GaAlAu (#216) by revPBE (remark: doubtful: it includes the strain energy of another functional's geometry) => energy of mixing from AuAl2 and AuGa2 in the Fm-3m structure 19.43 meV/atom